Simulation summary

Crystal & Space group & System & Method & Remark & Result \\
\hline
InGaZnO4 quenched into the amorphous state at 3 K ps⁻¹ & - & O atom (neighbours Ga at 1.85 Å (which has 3 O), Ga at 1.89 Å (5 O), Zn at 1.94 Å (5 O); 3.2 Å from the defect) at an O vacancy holding one H (charge 0; as H on metal; the missing O was bonded to 1 In, 1 Ga and 2 Zn; nearest metals Ga at 1.8 Å, Zn at 2.1 Å, In at 2.4 Å, Zn at 2.5 Å and Ga at 3.5 Å) & HSE06 on r2SCAN geometries & not checked against measurements; a learned potential made the glass; it may ionize in a larger cell; this form is never the stable one in HSE06 & oxygen-17 isotropic hyperfine coupling (HFC) -54.4 MHz; ¹⁷O hyperfine principal value (smallest in magnitude) -42.6 MHz; principal value of A(¹⁷O) with the second-largest magnitude -43.1 MHz; ¹⁷O hyperfine principal value (largest in magnitude) -77.5 MHz \\
gaseous MoBr4 & - & - & PBE0-D3(BJ) & - & dipole moment 0.00 D; HOMO level -7.07 eV; computed E_gap (HOMO-LUMO) 3.52 eV; zero-point vibrational energy 9.1 kJ mol⁻¹; standard absolute molar entropy, 298 K 406 J/(mol K); harmonic IR peak position of the most intense band 323 cm⁻¹ \\
hydroxylated monoclinic ZrO2(-111), with 4.5 bridging OH per nm² & - & bis(ethylcyclopentadienyl)ruthenium adsorbed on a full inhibitor layer of aniline (bound by aniline + OH* → C6H6N* + H2O; 2.3 per nm²), less one molecule per cell,, 1.33 nm² cell & r2SCAN+rVV10 & not checked against measurements & adsorption energy for molecular (undissociated) adsorption, negative if favorable -1.20 eV \\
gas-phase dissociation SbH2(SMe)⁻ → SbH2 + SMe⁻ & - & - & ωB97M-V//ωB97X-D3(BJ) & not checked against measurements & 0 K dissociation energy 0.82 eV \\
copper & Fm-3m & iodine at an interstitial site, I_Cu plus the kicked-out Cu atom, p_I2 = 1 bar, competing compounds not considered & r2SCAN & not checked against measurements; the small cell strains the interstitial, raising its energy & log₁₀ ceq (dissolved I atoms per host atom, T = 100 °C) -88.8; log₁₀ ceq (dissolved I atoms per host atom, T = 400 °C) -50.8; log₁₀ ceq (dissolved I atoms per host atom, T = 800 °C) -33.1 \\
α-Al2O3 (0001) (hydroxylated, bridging OH: 15.3 nm⁻²) & - & C atom (bonded to H, O and 2 C) of intact adsorbed AlMe2(OiPr), θ = 0.73 nm⁻² & PBEsol ΔSCF on r2SCAN+rVV10 geometries & its lab check passed, but had no case like this & C 1s binding energy (referenced to the vacuum level of the adsorbate-free surface, calibrated to one measured line) 290.57 eV \\
surface reaction Rh(CH2CHCH2)2* → Rh(CH2CHCH2)(CH2CHCH)* + H* on the Si-terminated MnP-type RhSi(011) surface (axes b < a < c) & - & - & RPBE//rev-vdW-DF2 & - & Ea from the adsorbed reactant 0.90 eV \\
decomposition of surface-bound AlH2Br to surface-bound AlH2 and bromine adatom on Mo(110) & - & - & optB88-vdW//rev-vdW-DF2 & this method puts whole depositions too far uphill & ΔrE for separately adsorbed species -0.39 eV \\
(21-33) twin boundary in hcp ruthenium & - & - & PBEsol & not checked against measurements & work of separation of the interface 5.20 J/m^2 \\
gaseous [BCl2(OtBu)]2 & - & - & PBE0-D3(BJ) & - & dipole moment 0.00 D; HOMO level -8.25 eV; computed E_gap (HOMO-LUMO) 8.01 eV; zero-point vibrational energy 708.3 kJ mol⁻¹; standard absolute molar entropy, 298 K 578 J/(mol K); harmonic IR peak position of the most intense band 961 cm⁻¹ \\
surface reaction SiBr2N(CH3)2(ad) → N(CH3)2(ad) + SiBr2(ad) on Si-terminated TiSi2(021) (C49 phase, axis order a < c < b) & - & - & optB88-vdW//rev-vdW-DF2 & not checked against measurements & ΔrE for separately adsorbed species -0.33 eV \\
α-cristobalite SiO2(101) slab terminated with F at an areal density of 4.9 nm⁻² & - & etch step (*O)SiF3 + H(g) → *OH + SiF3(g) (H• breaking the last Si-O back bond, from the O side; once the site has reacted with 2 HF), 1.63 nm² slab model & transition-state theory on HSE06-D3(BJ)//r2SCAN+rVV10 with a CCSD(T) cluster correction & this method missed its lab check on barriers; a lower path may exist; semilocal DFT tends to lower or remove radicals' barriers & log10 of the reaction rate per free site in s⁻¹ from the gas phase at 1 Torr and 25 °C -27.6; log10 of the reaction rate per free site in s⁻¹ from the gas phase at 1 Torr and 250 °C -13.5; log10 of the reaction rate per free site in s⁻¹ from the gas phase at 1 Torr and 600 °C -6.0 \\
Si4O5N2-covered Si(001) & - & Si atom (bonded to 1 O at 1.65 Å and 3 Si at 2.35 to 2.37 Å; 4.1 Å from the defect's centre; 2.3 Å into the Si from the interface) at interstitial H (charge -1; 0.7 Å into the Si from the interface) in a stack & HSE06 & one small model of the interface & IAO partial charge on Si in the ground state 0.45 e \\
amorphous indium zinc oxide with an atomic In:Zn ratio of 5:1 & - & O atom (bonded to 2 In and 1 Zn; 1.83 Å from the defect) at an O vacancy holding two H (charge +2; as one H on metal and a hydroxyl; the missing O was bonded to 3 In; nearest metals In at 2.1 Å, In at 2.1 Å, In at 2.3 Å, In at 3.4 Å and In at 3.6 Å) & LAK on r2SCAN geometries & such values missed their lab check; a learned potential made the glass; includes a lasting rearrangement of the glass & electric quadrupole coupling constant C_Q of the O-17 nucleus -4.08 MHz \\
N2* on Al/Co-terminated CoAl(110) & - & - & RPBE//rev-vdW-DF2 & the same calculation in rev-vdW-DF2 missed its lab check & surface binding energy of the adsorbate, Eb (negative if bound) -0.50 eV; ΔEf [NH3(g)/H2(g) reference] 1.11 eV \\
vertical stack of monolayer MoS2 (top) and polar monolayer α-In2Se3 (bottom) & - & √7×√7 on 2×2 cells, rotated by 19°, the polar layer strained to fit, the polar layer's dipole away from MoS2, which lies on its sixfold side & rev-vdW-DF2 & not checked against measurements & vacuum-aligned VBM (upper-side vacuum) -6.161 eV; CB edge position vs. top vacuum level -5.759 eV \\